formula & space group & system & functional & remark & result \\
\hline
zinc-blende SiGe & F-43m & Co on Si's site, an ordered alloy, in its lowest form at each charge & hybrid DFT (HSE06) & not checked against measurements & elastic dipole P at charge -2, Fermi level at the valence band maximum, with P$_{ij}$ = P δ$_{ij}$ (positive for expansion of the host) 1.3 eV \\
a-InGaZnO$_4$ & - & reaction Ga-O + H2 → Ga-H + H-O of one molecule with one Ga-O bond, at one 2.13 Å bond picked for a low transition state, with the attacked Ga bonded to 5 O, and the leaving O to 2 Zn, 1 In and 1 Ga at angles of 93°, 121° and 129° to the bond & rev-vdW-DF2 on r2SCAN+rVV10 geometries & barely checked against measurements; a learned potential made the glass; probably about 0.2 eV too low, to judge by coupled cluster on molecules; the search is unsure in glasses with a metal; reducing the cations instead may be far more favourable & E$_{TS}$ (vs. free gas + empty glass) 1.07 eV; activation energy E$_a$ from the lowest-energy pre-reaction state at the bond 0.44 eV \\
isolated slab with 6 metal-atom layers built from bulk ferroelectric Pca21 ZrO$_2$ in the (001) orientation & - & polar along c, 1 O removed from each face per 27 Å² cell and 2 Cl added per O removed, polarity labels refer to the as-cut slab & PBEsol on r2SCAN+rVV10 geometries & not checked against measurements; the film left that phase as it relaxed, and what it became depends on the search; rough, as the bare film leaves this phase & reaction energy ΔE$_r$ of the pristine film with HCl, releasing H$_2$O, per O replaced by 2 Cl (negative if favourable) -1.135 eV \\
fluorinated monoclinic HfO2(001), with 7.6 bridging F per nm² & - & recoil ejection of F from the surface, kick 25° from the outward normal at a random open azimuth to the F atom, which has 2 F-Hf bonds to the surface and is outermost, 1.06 nm² cell at 0 K, one trajectory after a recoil of 9.732 eV & r2SCAN molecular dynamics & the fragment may still share charge with the slab where its flight was stopped & force pulling the F atom back toward the surface at 6.46 fs 3.05 eV/Å; force pulling the F atom back toward the surface at 12.52 fs 2.97 eV/Å; force pulling the F atom back toward the surface at 19.29 fs 2.29 eV/Å; force pulling the F atom back toward the surface at 28.14 fs 1.54 eV/Å; force pulling the F atom back toward the surface at 37.97 fs 1.08 eV/Å; force pulling the F atom back toward the surface at 47.07 fs 0.62 eV/Å \\
gaseous CF2CF2CFO & - & - & ωB97M-V//ωB97X-D3(BJ) & not checked against measurements & adiabatic electron affinity (AEA) 2.27 eV \\
PbZrO3 & Pbam & P on Zr's site & DFT (r2SCAN) & - & Q$_{Bader}$(P), q = +1 3.88 e; Q$_{Bader}$(P), q = -1 2.49 e \\
non-crystalline In-Zn oxide of metal composition In:Zn = 1:1 & - & Zn atom (bonded to 4 O at 1.90 to 2.01 Å), defect-free, melt-quenched sample 3 & DFT (r2SCAN) & such values missed their lab check; a learned potential made the glass & C_Q (e²qQ/h) of ⁶⁷Zn -15.9 MHz; quadrupolar asymmetry parameter η$_Q$ 0.17 \\
gas-phase dissociative electron attachment e⁻ + BMe2(OH) → BMe2⁻ + OH & - & - & r2SCAN-D4//ωB97X-D3(BJ) & not checked against measurements & thermochemical reaction threshold ΔE(0 K) 6.27 eV \\
amorphous In-Ga-Zn oxide (In:Ga:Zn = 2:1:3) & - & In atom (bonded to 5 O; to 6 O without the defect; 3.71 Å from the defect) at an O vacancy holding one H (charge +1; as H on metal; the missing O was bonded to 1 In and 2 Zn; nearest metals Zn at 2.0 Å, Zn at 2.2 Å, In at 2.5 Å, Zn at 3.0 Å and In at 3.1 Å) & DFT (r2SCAN) & such values missed their lab check, which had only other elements; a learned potential made the glass & C_Q (e²qQ/h) of ¹¹⁵In -183 MHz; quadrupolar asymmetry parameter η$_Q$ 0.86 \\
gas-phase reaction CH3I → CH3 + I & - & - & PBE0-D3(BJ) & - & bond dissociation energy at 298 K (as an enthalpy) 231.3 kJ mol⁻¹; reaction entropy at 298 K and 1 bar 122 J/(mol K) \\
intermediate in the gas-phase ligand metathesis BF3 + AlCl3 → BClF2 + AlCl2F & - & singlet state, old and new bonds both present & r2SCAN-D4//ωB97X-D3(BJ) & not checked against measurements & enthalpy at 298 K with respect to the infinitely separated reactants -44.5 kJ mol⁻¹ \\
Ca-doped SrTiO$_3$ perovskite (4 Ca replacing Sr per 8 f.u.) & - & one quasi-random cell, (001) film clamped to the lattice of LaNiO3, space group Pm, pseudocubic axes a ≤ b, single domain at 0 K and fixed strain & r2SCAN+rVV10 with PBEsol's Born charges and ε∞ & this method missed its lab check; the perovskite cell's tilts and polarity may come from its cation order; for one orientation of the dopants; the cell is polar, so this may be a frozen ferroelectric's response; omits the quantum motion that keeps real SrTiO3 non-polar & through-thickness large-signal dielectric constant κ for a ±1 MV/cm field swing 61.1; field-induced polarization perpendicular to the film at 1 MV/cm, for the stiffer field polarity 4.24 μC/cm2; out-of-plane W$_{st}$ at 1 MV/cm (stiffer field polarity) 2.05 J/cm³ \\
amorphous SiO$_2$ with an orthorhombic HfO$_2$(100) overlayer & - & Si atom (bonded to 4 O at 1.62 to 1.64 Å; 5.3 Å into the amorphous SiO2 from the interface) in a stack & r2SCAN ΔSCF on HSE06 geometries & atoms' shifts narrowly missed their lab check; one small model of the interface; the frozen core made Si's shifts 12% too large in test molecules & ΔBE(Si 2p) vs. the amorphous SiO$_2$ interior mean 0.10 eV \\
wurtzite Zn$_{0.67}$Mg$_{0.33}$O doped with 8.33% Be on the cation sites & - & stress-free, Zn$_{28}$Mg$_{16}$Be$_4$O$_{48}$ SQS supercell, one configuration & DFT (r2SCAN) & not checked against measurements & piezoelectrically stiffened longitudinal sound velocity along the c axis 7.04 km/s \\
methyl-terminated amorphous SiO$_2$ with residual OH (2.8 Si-CH$_3$ and 1.4 OH per nm²), a model of SiOCH & - & reaction O-H* + Ru(EtCp)(dmpd) → O-Ru(EtCp)* + Hdmpd (Ru(EtCp)(dmpd) = (2,4-dimethylpentadienyl)(ethylcyclopentadienyl)ruthenium) at a full inhibitor layer of acetic acid (bound by AcOH + OH* → C2H3O2* + H2O; 0.7 per nm²), 1.45 nm² surface unit cell & ωB97M-V//r2SCAN+rVV10 & not checked against measurements; one patch of a glass that a learned potential made; the slab may have a lower form; the top may be a constrained point on the way into the layer & E$_{TS}$ − E(separated reactants) 1.01 eV; transition-state energy relative to the adsorbed state 1.78 eV; ΔE$_{TS}$, inhibited minus uninhibited surface, each at its best site 0.58 eV \\
bare W(110) & - & reaction BuPO3H2 → O2P(OH)Bu* + H* (by O-H scission; BuPO3H2 = butylphosphonic acid), 1.13 nm² cell & r2SCAN+rVV10 & - & Bader charge of the reacting H atom at the transition state 0.34 e \\
reaction tmm* + O* → CH2C(CH)CH2* + OH* on Ru(0001) & - & tmm: trimethylenemethane & optB88-vdW//rev-vdW-DF2 & the same calculation in rev-vdW-DF2 missed its lab check & E$_a$ relative to separately adsorbed reactants 2.02 eV \\
Al(CH3)2I adsorbed on Al-terminated Al3Ta(110) & - & - & rev-vdW-DF2 & this method missed its lab check; some starts fell apart, so it may be short-lived & chemisorption or physisorption energy (negative if bound) -1.62 eV; formation energy relative to Al(s), CH$_4$(g), HI(g) and H$_2$(g) -1.35 eV \\
argutite (germanium(IV) oxide) & - & $\mathrm{Sn_{Ge}}$, direction-averaged, at a neutral defect density of 1e20 cm^-3 & PBEsol (partly with r2SCAN force constants) + T-matrix and Boltzmann transport & the same calculation in r2SCAN missed its lab check & LTC at 300 K with the defect modelled solely by its mass difference ΔM 41.5 W m⁻¹ K⁻¹; lattice thermal conductivity at 300 K with defect scattering from force-constant changes only 42.0 W m⁻¹ K⁻¹ \\
platinum monosilicide & Pnma, no. 62 & freestanding (010) thin film (t = 1.08 nm), d = 6 ML, current parallel to [001], T = 300 K & PBEsol + non-self-consistent spin-orbit coupling on rescaled r2SCAN geometries & not checked against measurements & width-normalised ballistic conductance for a chemical potential shift of -0.2 eV 2.90 G₀/nm; width-normalised ballistic conductance for a chemical potential shift of -0.1 eV 4.28 G₀/nm; width-normalised ballistic conductance for a chemical potential shift of +0.1 eV 4.76 G₀/nm; width-normalised ballistic conductance for a chemical potential shift of +0.2 eV 4.74 G₀/nm \\
first intermediate in the aqueous cleavage of the Si-O bond of SiF3-OB(OH)3⁻ (a cluster model of borosilicate glass) by F⁻ & - & 3 further explicit waters, etchant at 1 mol/L, associative path; at this point: adduct & ωB97M-V/SMD//B3LYP-D4 & continuum solvation is poor at so high a charge & Si-O Wiberg bond order (bond to the leaving group) 0.76; IAO-derived charge of the silicon center 2.02 e; charge of the departing O atom in the intrinsic atomic orbital basis -0.94 e \\
BN & F-43m & - & DFT (PBEsol) & - & distance between B and its 4 nearest N neighbours 1.56 angstrom; stretching force constant between boron and each of its 4 nearest nitrogen atoms 10.0 eV/Å² \\
an extra Sn atom in amorphous Al2O3 & - & Fermi level at mid-gap & PBEsol on r2SCAN geometries & not checked against measurements; a learned potential made the glass; this method may prefer other sites & energetically favoured charge state 2 e \\
CH$_2$OH adsorbed on the Si-terminated Mo$_5$Si$_3$(110) surface & - & - & optB88-vdW//rev-vdW-DF2 & the same calculation in rev-vdW-DF2 missed its lab check & ΔE$_{form}$ with CH$_4$, H$_2$O and H$_2$ gases as the energy reference 0.82 eV \\